Calculated properties

NbRh<sub>3</sub>Y<sub>2</sub> (R-3m)
functional: DFT-r2SCAN
shear modulus: 58.8 GPa
Young's modulus: 156 GPa
Poisson ratio: 0.32
density: 8.59 g/cm³
hydrostatic bulk modulus: 146 GPa
universal anisotropy index: 0.88

N<sub>4</sub>YZr<sub>5</sub> (C2/m)
functional: DFT-r2SCAN
shear modulus: 105 GPa
Young's modulus: 263 GPa
Poisson ratio: 0.25
density: 6.59 g/cm³
hydrostatic bulk modulus: 178 GPa
universal anisotropy index: 0.14

NbRh<sub>3</sub> (Pm-3m)
functional: DFT-r2SCAN
shear modulus: 159 GPa
Young's modulus: 399 GPa
Poisson ratio: 0.26
density: 11.5 g/cm³
hydrostatic bulk modulus: 274 GPa
universal anisotropy index: 0.30

Zr5CN4 (R-3m)
functional: DFT-r2SCAN
shear modulus: 163 GPa
Young's modulus: 404 GPa
Poisson ratio: 0.24
density: 7.09 g/cm³
hydrostatic bulk modulus: 255 GPa
universal anisotropy index: 0.19

Ag<sub>2</sub>BaSe<sub>3</sub>SnTe (P1)
functional: r2SCAN+rVV10
shear modulus: 13.5 GPa
Young's modulus: 35.5 GPa
Poisson ratio: 0.32
density: 5.96 g/cm³
hydrostatic bulk modulus: 29.7 GPa
universal anisotropy index: 0.85

H<sub>8</sub>Rb<sub>3</sub>Tc (I-42m)
functional: DFT-r2SCAN
shear modulus: 11.7 GPa
Young's modulus: 30.2 GPa
Poisson ratio: 0.29
density: 3.39 g/cm³
hydrostatic bulk modulus: 24.4 GPa
universal anisotropy index: 0.64

Y2In3Ge3 (Pmmm)
functional: DFT-r2SCAN
shear modulus: 25.2 GPa
Young's modulus: 67.4 GPa
Poisson ratio: 0.34
density: 6.91 g/cm³
hydrostatic bulk modulus: 69.5 GPa
universal anisotropy index: 0.21

NdNiC2 (#38)
functional: DFT-r2SCAN
shear modulus: 94.3 GPa
Young's modulus: 235 GPa
Poisson ratio: 0.25
density: 7.12 g/cm³
hydrostatic bulk modulus: 149 GPa
universal anisotropy index: 0.28

AsScV (Pnma)
functional: DFT-r2SCAN
shear modulus: 81.1 GPa
Young's modulus: 197 GPa
Poisson ratio: 0.22
density: 5.70 g/cm³
hydrostatic bulk modulus: 115 GPa
universal anisotropy index: 0.61

MgPd<sub>7</sub> (Fm-3m)
functional: DFT-r2SCAN
shear modulus: 49.2 GPa
Young's modulus: 134 GPa
Poisson ratio: 0.36
density: 10.6 g/cm³
hydrostatic bulk modulus: 165 GPa
universal anisotropy index: 1.4

Cu<sub>4</sub>RhZn (C2/m)
functional: DFT-r2SCAN
shear modulus: 58.3 GPa
Young's modulus: 157 GPa
Poisson ratio: 0.35
density: 9.60 g/cm³
hydrostatic bulk modulus: 170 GPa
universal anisotropy index: 1.7

Bi2Sn2O7 (Cc)
functional: DFT-r2SCAN
shear modulus: 61.0 GPa
Young's modulus: 156 GPa
Poisson ratio: 0.28
density: 8.25 g/cm³
hydrostatic bulk modulus: 116 GPa
universal anisotropy index: 0.17